Computed values

r2SCAN+D3(BJ)-ATM gives Mg2GaVP4 (I-4) (+2% biaxial (100) strain at constant perpendicular cell length) a calculated band gap of 0.22 eV. PBEsol gives wolframite-type MgWO4 (P2/c) (+0.8% biaxial strain in the (100) plane) a CBM effective mass of 2.32 mₑ.